With HSE, we obtain for orthorhombic Cu3 Ho1 I6 [Pmn2_1] (remark: 4f levels left out) a calculated least direct gap of 2.95 eV. With HSE, we obtain for TiSnO4 [Cmmm] a calculated least direct gap of 3.69 eV. With HSE, we obtain for monoclinic Al1 Hg2 P1 Se2 [Cc] a calculated least direct gap of 1.27 eV and a density of 6.63 g/cm³. With GGA-PBE, we obtain for LiBeB2N3 [Cm] a calculated least direct gap of 3.34 eV. With r2SCAN+rVV10, we obtain for rhombohedral Ge2 Se1 Te1 [R-3m] a calculated least direct gap of 0.79 eV. Calculations on rhombohedral Co1 In1 O3 [R3c] with r2SCAN+U yield a calculated least direct gap of 1.85 eV. With HSE, we obtain for trigonal B1 I1 O6 Pb2 [P3] a calculated least direct gap of 4.19 eV. Calculations on orthorhombic Bi2 S3 [Pnma] with HSE yield a calculated least direct gap of 1.87 eV. With HSE, we obtain for tetragonal Cu2 Te4 W1 [I-42m] a calculated least direct gap of 1.29 eV. With HSE, we obtain for cubic Cl2 K1 Tl1 [Fm-3m] a calculated least direct gap of 5.26 eV. Calculations on tetragonal S3 Sr1 [P-42_1m] with r²SCAN yield a calculated least direct gap of 1.87 eV. With HSE, we obtain for rhombohedral C2 In1 Li1 O6 [R-3] a calculated least direct gap of 6.31 eV, a density of 3.99 g/cm³ and an energy above competing phases of -62 meV/atom. With HSE, we obtain for cubic Cl1 Li3 Mo3 Na4 O12 [P-43n] a calculated least direct gap of 6.22 eV. Calculations on monoclinic K1 Te3 Tl1 [Cc] with HSE yield a calculated least direct gap of 1.74 eV. With HSE, we obtain for hexagonal Na1 Se1 [P6_3/mmc] a calculated least direct gap of 1.41 eV. With r²SCAN, we obtain for La3MgAlSe7 [P63] a calculated least direct gap of 2.75 eV.